DFT results

Formula; Symmetry; Functional; Remark; E_form [eV per atom]
monoclinic Y2IrGa3; Cm; LDA; doubtful: it includes the strain energy of another functional's geometry; -0.8
tetragonal Mg3Ti2Ru; P4/mmm; r2SCAN; -; -0.1
trigonal In3AlGa2Sb6; P31m; HSE06; -; -0.2
hexagonal Pt5In; P-62m; r2SCAN; -; -0.2
hexagonal PdAl6Ge2; P-62m; PBEsol; -; -0.2
monoclinic SbOCl2Br; C2/m; rVV10; -; -0.9
trigonal In2Al2AsBi3; P3m1; PBEsol+SOC; -; 0.0
orthorhombic ordered Pd2Si0.5Ge0.5; Imma; vdW-DF3-opt2; -; -0.5